formula & theory & shortest bond from adsorbate C to surface Ru [Å] & shortest bond from adsorbate O to surface Ru [Å] & longest C-C bond length within the adsorbate [Å] & longest C-O bond length within the adsorbate [Å] \\
\hline
CH$_{3}$C(O)$_{2}$CC(CH)O/Ru(10$\bar{1}$5) & rev-vdW-DF2 & 2.04 & 2.00 & 1.54 & 1.48 \\